Computed values

Formula  Symmetry  System  Theory  Remark  Result
Ni-Cu-Al compound Ni2Cu4Al  R3m, rhombohedral  -  DFT (LDA)  -  density of states within about 0.2 eV of the Fermi energy 0.641 states/eV per atom; maximum atom-resolved spin moment 0.220 μ_B
pretulite (ScPO4)  -  +0.8% axial strain in the [100] direction  DFT-r2SCAN  doubtful  electron band mass 4.24 m0